First-principles data

| compound | system | functional | result |
|---|---|---|---|
| AlN | boron substituting for aluminum (BAl), neutral | GGA-PBEsol | nearest-neighbor B–N distance 1.64 Å; radial force constant of the shortest B–N pair 3.3 eV/Å²; B–N distance (2nd to 4th nearest N atoms) 1.68 Å; k_stretch(B–N) for the 2nd–4th closest N atoms to B 1.0 eV/Å² |
| β-Si₃N₄ | boron substituting for silicon (BSi), charge -1 | HSE | nearest-neighbor B–N distance 1.60 Å; radial force constant of the shortest B–N pair 4.9 eV/Å²; B–N distance to the 2nd nearest N atom 1.62 Å; radial B–N force constant k_r (2nd closest neighbouring N atom) 4.4 eV/Å²; distance from B to each of its 3rd to 4th closest N neighbors 1.62 Å; B–N stretching force constant for the 3rd to 4th nearest N atoms 3.8 eV/Å² |